Q: What does DFT-r2SCAN give for F at a vacancy trap site in W [Im-3m] (F adjacent to 5 W)?
A: The energy quantum of the softest of the three localised fluorine vibrations with the host held fixed is 19 meV, the F vibrational energy ħω (middle of three modes, frozen host lattice) is 19 meV and the highest vibrational mode energy ħω of F (host atoms fixed) is 40 meV.